DFT results

1. SnPb4Se5 (space group C2/m, monoclinic), neutral Se monovacancy (VSe) (site 1 of 3), supercell size: 30 atoms, reference: pure elements: DFT-LDA (remark: doubtful: it includes the strain energy of another functional's geometry) ΔEf 2.30 eV
2. NiCoTi2Si8 (space group Cmmm, orthorhombic), neutral Ti monovacancy (VTi), supercell size: 24 atoms, reference: pure elements: SevenNet-l3i5 (machine-learned potential) (remark: doubtful: it relaxed to a cell whose proportions differ from the given one's by over 8%) ΔEf 2.84 eV
3. NbVCN (space group P3m1, trigonal), neutral H interstitial (H_i), -1.5% biaxial (0001) strain, 36-atom supercell, elemental reference states: GGA-PBEsol ΔEf 1.10 eV
4. NbTaO5 (space group C2/m, monoclinic), neutral Nb monovacancy (VNb), supercell size: 28 atoms, reference: pure elements: GGA-PBE ΔEf 12.53 eV
5. ordered Al0.5In0.5GaS3 (space group R3, rhombohedral), neutral In-on-Ga antisite (InGa) (site 1 of 2), supercell size: 30 atoms, reference: pure elements: MACE-MPA-0 (machine-learned potential) ΔEf -0.03 eV
6. ordered In0.875Al0.125N (space group Cm, monoclinic), neutral N monovacancy (VN) (site 1 of 6), supercell size: 32 atoms, reference: pure elements: r²SCAN ΔEf 2.22 eV
7. ordered TiNCl0.5Br0.5, neutral Ti monovacancy (VTi) (site 2 of 2) in a sheet, supercell size: 24 atoms, reference: pure elements: GGA-PBE ΔEf 11.14 eV
8. chalcopyrite AgGaS2 (space group I-42d), neutral Ag interstitial, 32-atom cell, from the pure elements: PBEsol+D3(BJ) (remark: doubtful: it includes the strain energy of another functional's geometry) ΔEf 2.04 eV
9. Co4NbTi (space group F-43m, cubic), neutral Ti-on-Nb antisite (TiNb), supercell size: 24 atoms, reference: pure elements: rev-vdW-DF2 (remark: doubtful: it includes the strain energy of another functional's geometry) ΔEf -0.47 eV
10. ordered PbGe2.5Si2.5 (space group P3m1, trigonal), neutral Si monovacancy (VSi) (site 5 of 5), supercell size: 36 atoms, reference: pure elements: GGA-PBEsol ΔEf -0.58 eV
11. Sn2GeSi5 (space group R3m), neutral Sn-on-Ge antisite, 32-atom cell, from the pure elements: r²SCAN ΔEf 0.25 eV
12. zinc-blende indium phosphide (space group F-43m, cubic), neutral F interstitial (F_i), 32-site supercell, μ_P at the P-rich limit: GGA-PBE ΔEf -1.88 eV